DFT results

| Formula | Space group | System | Method | Remark | Result |
|---|---|---|---|---|---|
| surface reaction Mo(NH)Br(ads) → MoBr(ads) + NH(ads) on Mo/N-terminated β-Mo2N(001) | - | - | r2SCAN+rVV10//rev-vdW-DF2 | the same calculation in rev-vdW-DF2 missed its lab check; the surface itself rearranges; a much lower path may exist | reaction barrier measured from the adsorbed reactant 1.30 eV |
| Co | P63/mmc | interstitial F at the prismatic ⟨a⟩ edge dislocation, Burgers vector 1/3⟨11-20⟩, line along [0001], glide plane (1-100), one defect per 8.2 Å of line | RPBE | an electronic state is unsure | Löwdin charge on F at the dislocation core -0.58 e |
| shorted metal-insulator-metal capacitor with RhAl(110) electrodes and a wurtzite GaN(0001) dielectric | - | idealized single-domain stack with sharp interfaces, film of 8 cation planes, its in-plane lattice imposed on RhAl (CsCl prototype) | LDA on r2SCAN+rVV10 geometries | not checked against measurements; the electrode is strained by up to 7.4% | electric field across the film thickness (negative when opposing the polarisation) 3.7 MV/cm |
| amorphous InGaZnO4 of low density (5.24 g/cm³) | - | O atom (bonded to 2 Ga and 1 Zn at 1.84 to 2.02 Å), defect-free, quenched sample 7 | r2SCAN with semicore states | such values missed their lab check; a learned potential made the glass | ¹⁷O quadrupole coupling constant (C_Q) 5.34 MHz |
| gaseous SiH3(NHtBu) | - | name: (tert-butylamino)silane | ωB97X-D3(BJ) | - | q_Hirshfeld(Si) 0.33 e; charge from Hirshfeld population analysis on each terminal H bound to the central Si -0.08 e; Hirshfeld charge on the tert-butylamido ligand -0.06 e |
| methylated amorphous SiO2 (a model of SiOCH), with 2.8 Si-CH3 and 1.4 OH per nm² | - | reaction O-H* + Ru(EtCp)2 → O-Ru(EtCp)* + EtCpH (Ru(EtCp)2 = bis(ethylcyclopentadienyl)ruthenium) at a full inhibitor layer of bis(dimethylamino)dimethylsilane (bound by SiMe2(NMe2)2 + H* → SiC4H12N* + C2H7N; 0.7 per nm²), 1.45 nm² cell | ωB97M-V//r2SCAN+rVV10 | not checked against measurements; an unconfirmed saddle; one patch of a glass that a learned potential made; the slab may have a lower form | ETS relative to the separated reactants 1.93 eV; activation energy Ea referenced to the adsorbed state 2.81 eV; shift of the transition-state energy by the inhibitor, inhibited less uninhibited surface, each at its best site 0.49 eV |
| gas-phase reaction Al(CH3CH(CH2)CH3)F2 → AlHF2 + CH3C(CH2)CH3 | - | - | CCSD(T)//PBE0-D3(BJ) | not checked against measurements | molar reaction enthalpy at 298 K 106.9 kJ/mol |
| β-phase Si3N4(0001) with 6.0 NH2 and 6.0 NH per square nanometre and NO adsorbed on it | - | undissociated, 0.67 molecules/nm² | rev-vdW-DF2//r2SCAN+rVV10 | not checked against measurements | E_slab+ads − E_slab − E_ads,free -0.19 eV |
| clean Mo(110) surface | - | C atom (bonded to H and 2 C; one of 2 alike) of intact adsorbed MgCp2, adsorbed at a surface density of 0.89 × 10¹⁴ per cm² | RPBE ΔSCF on r2SCAN+rVV10 geometries | its lab check passed, but had no case like this; partly dissociated, with a bond stretched by over 18% | BE(C 1s) relative to the Fermi edge with single-line experimental calibration 284.26 eV |
| gas-phase reaction RuCl3 → RuCl2 + Cl | - | - | RPBE//PBE0-D3(BJ) | not checked against measurements; spin-orbit coupling is treated only roughly | molar reaction enthalpy at 298 K 258.3 kJ/mol |
| (010) 180° DW in polar Pca21-phase Hf0.5Zr0.5O2 | - | with the tetragonal pattern reversed and the polar layers in register, which is locally Pbca, cations ordered in planes that alternate along c | r2SCAN+rVV10 | not checked against measurements | calculated band-gap energy (of a single domain, on the supercell's k-mesh) 4.5 eV; calculated band-gap energy (with the walls, on the supercell's k-mesh) 4.5 eV; VBM shift relative to a single domain -0.01 eV; ΔE_CBM (vs. single domain) -0.06 eV |
| bare RuAl(110) | - | surface Ru atom (bonded to H, 6 Al and 4 Ru, and to Si of the adsorbate; 0.1 Å above the adsorbate-free surface's top heavy atom; one of 2 alike) beside reacted SiH3 (split into SiH (on Ru) and 2 × H (on Ru)), coverage 1.00 per nm² | PBEsol ΔSCF on r2SCAN+rVV10 geometries | its lab check passed, but had no case like this; other products may be lower | EB(Ru 3d5/2) − EB(substrate Ru 3d5/2) 0.34 eV |
| gas-phase ZrFCl3 fragmenting into ZrFCl2 and atomic chlorine | - | - | r2SCAN-D4//ωB97X-D3(BJ) | not checked against measurements | bond dissociation energy at 0 K 4.99 eV |
| excess Bi atom in non-crystalline Si3N4 | - | mean over the most stable site of each cell | PBEsol on r2SCAN geometries | not checked against measurements; a learned potential made the glass; the guest binds to a flaw of the glass in some cells | charge-state transition level (3+/1+) referenced to the VBM 0.82 eV; charge-state transition level (1+/1-) referenced to the VBM 1.80 eV |
| reaction ZrHF(g) + e⁻ → ZrH⁺(g) + F⁻(g) + e⁻ | - | - | B2GP-PLYP-D3(BJ)//ωB97X-D3(BJ) | not checked against measurements | Eth (thermochemical, 0 K) 9.97 eV |
| reaction Ru(dmbd)(CO)3* → Ru(dmbd)(CO)2* + CO* on Ru(0001) precovered with 3.8 NH per nm² | - | 1.59 nm² cell, dmbd: 2,3-dimethylbutadiene | harmonic transition-state theory on r2SCAN+rVV10//rev-vdW-DF2 | the same calculation in rev-vdW-DF2 missed its lab check on clean surfaces' barriers; may be too fast, as any rise to the separated fragments isn't counted | lg(k_fwd/s⁻¹) at 200 °C 10.3; lg(k_fwd/s⁻¹) at 300 °C 10.8; lg(k_fwd/s⁻¹) at 400 °C 11.1; log10(sr) at 300 °C, with sr the reactive sticking coefficient without blocking by the layer 0.0 |
| gas-phase reaction Rh(EtCp)(cod) → RhH(cod) + cyclo[C(CHCH3)CHCHCHCH] | - | cod: 1,5-cyclooctadiene | RPBE//PBE0-D3(BJ) | not checked against measurements | molar reaction enthalpy at 298 K 222.6 kJ/mol |
| Sc-site vacancy at the Al/Sc-terminated (100) facet of Al3Sc (L1_2) | - | lowest-energy termination, no surface reconstruction | r2SCAN + transition-state theory with r2SCAN vibrations | this method missed its lab check on pure metals' adatoms; uses lower magnetic states in which it wasn't relaxed | decimal logarithm of the defect diffusivity in cm²/s at 300 °C -21.1; log10 of the surface-layer thickness–diffusivity product for mass transport (δD, cm^3 s^-1), 100 °C, at exact stoichiometry -47.6; log10 of the surface-layer thickness–diffusivity product for mass transport (δD, cm^3 s^-1), 300 °C, at exact stoichiometry -33.5; log10 of the surface-layer thickness–diffusivity product for mass transport (δD, cm^3 s^-1), 400 °C, at exact stoichiometry -29.5 |
| one molybdenum atom on a suspended hexagonal BN single layer with one boron monovacancy | - | at its final position after adsorption | r2SCAN+rVV10 | this method missed its lab check | magnitude of z relative to the sheet midplane 1.34 Å |
| aqueous Si–Ge oxidation reaction between H2SO5 and the Si(GeH3)(OH)2–GeH3 molecular cluster model of SiGe | - | 3 additional explicit water molecules, 1 M preassociated etchant, single-step oxidation | ωB97M-V/SMD//B3LYP-D4 | this method missed its lab check; a structure keeps a stray imaginary mode | Gibbs energy of the transition state relative to the separated reactants (Si-O forms, Ge-O forms, Si-Ge breaks, O-O breaks and 2 H transfers, 25 °C) 97.6 kJ/mol |
| CH2CHC(O)CHCHCHCH adsorbed on Ni(111) | - | - | optB88-vdW//rev-vdW-DF2 | the same calculation in rev-vdW-DF2 missed its lab check; close to its periodic image, so may depend on the cell's size | formation energy relative to CH4(g), H2O(g) and H2(g) 6.60 eV |
| Al-doped Si (Fd-3m, 7.7×10²⁰ cm⁻³, 1.56 at.% substitutional Al) | - | periodic charge-neutral doping, pristine r2SCAN lattice constants, SOC not included | r2SCAN | the same calculation in HSE06 missed its lab check | calculated band gap change of the undoped host at the same hole concentration in a jellium background 0.016 eV; hole effective mass from the plasma frequency (undoped host in jellium, same p) 0.366 m_e; bare plasma energy of the undoped host with the same number of holes in jellium 1.71 eV |
| substitutional P on the Al site at the Σ3 (112)[1-10] symmetric tilt grain boundary of CsCl-type NiAl | - | solute coverage of one atom per 0.80 nm² | RPBE | not checked against measurements | solute binding energy at the most stable site relative to a substitutional site in bulk NiAl, negative if bound -0.38 eV |
| oxygen vacancy in amorphous In–Ga–Zn–O (In:Ga:Zn = 1:1:2) | - | 162-atom supercell, sample 7 | HSE06 | a learned potential made the glass; not checked against measurements; the RPA puts such levels lower in energy | thermodynamic (+2/0) level measured downwards from the conduction band minimum, with the site optimized separately for each charge state -0.10 eV |
| adsorbed HBr on a bare monoclinic ZrO2 (-111) surface | - | undissociated, 0.75 molecules/nm² | RPBE-D3//r2SCAN+rVV10 | not checked against measurements; at best metastable, as a reacted form is lower in r2SCAN+rVV10 | E_slab+ads − E_slab − E_ads,free -0.33 eV |
| palladium monosilicide | Pnma | 0.2 at% Si above stoichiometry | r2SCAN + transition-state theory with r2SCAN vibrations | this method missed its lab check on diffusion in compounds; a lower path may exist | Ea(Pd, ∥ c, 300 °C) for net transport, non-tracer 2.22 eV; log10 of the mass-transport (non-tracer) diffusion coefficient of Pd along the c axis in cm²/s at 100 °C -32.6; log10 of the mass-transport (non-tracer) diffusion coefficient of Pd along the c axis in cm²/s at 300 °C -22.6; log10 of the mass-transport (non-tracer) diffusion coefficient of Pd along the c axis in cm²/s at 400 °C -19.6; D0 of Pd for net transport (not tracer), ∥ c 0.001 cm²/s; activation volume for net-transport (non-tracer) diffusion of Pd along the c axis 0.75 atomic volumes |
| 5-cation-layer free-standing (111) slab of cubic P-43m HfO2 | - | at -3% biaxial strain, bare, held to its symmetry | r2SCAN+rVV10 | not checked against measurements; keeps its phase only while its symmetry is held; the k-mesh can miss a band edge | IE (positive polar face) 6.92 eV; E_vac − E_VBM at the negative polar surface 7.51 eV; electron affinity χ of the positively poled surface 2.37 eV; electron affinity (negative polarization face) 2.95 eV; calculated band-gap energy (counting any surface states) 4.6 eV |
| alpha-quartz germanium(IV) oxide | P3_121 | substitutional B on the Ge site (B_Ge), charge +1, spin 1, about C1 symmetry, nucleus: Ge with 4 O at 1.72 to 1.83 Å, 4.13 Å from the atom with the most spin | PBEsol on HSE06 geometries | a lower, rearranged state exists | nuclear quadrupole coupling constant CQ of ⁷³Ge -30.7 MHz; spin density integrated over the atom's Voronoi cell -0.005 electrons |
| inward diffusion of N at the Si-terminated tetragonal MoSi2(112) surface | - | the most weakly bound atom of an adsorbed layer of 4.8 N atoms/nm² (4 per cell), with the others left on the surface, from its most stable site on the surface to that up to 2.15 Å deep | rev-vdW-DF2 + harmonic transition-state theory | not checked against measurements | log₁₀[k(200 °C)/s⁻¹] -8.3; log₁₀[k(300 °C)/s⁻¹] -4.6; log₁₀[k(400 °C)/s⁻¹] -1.9 |
| parallel bilayer of boron phosphide on WS2 in AbA Bc stacking | - | site letters run upward, cations lowercase and anions uppercase, layers constrained to equal in-plane lattice constants | optB86b-vdW | not checked against measurements; sensitive to the choice of valence shells | interlayer separation measured between the facing planes of atoms 3.290 Å |
| the reaction SiFI2* → SiFI* + I* on Si-terminated C54-TiSi2(111) | - | - | r2SCAN+rVV10//rev-vdW-DF2 | not checked against measurements | reaction energy for separately adsorbed reactants and products -0.13 eV |
| potassium interstitial in hydrogenated SiCN glass, 21 at.% hydrogen | - | +1 charge state, average over supercells | r2SCAN | not checked against measurements; the glass is a bond-switching model; the guest binds to a flaw of the glass in some cells; a lower path may be missing | diffusion barrier for 10 Å of travel starting at the global-minimum site 2.73 eV |